First-principles data

| Formula | Case | Functional | Ionization energy [eV] |
|---|---|---|---|
| SiP | atomically thin sheet, under an in-plane biaxial strain of +1% | GGA-PBEsol | 5.8 |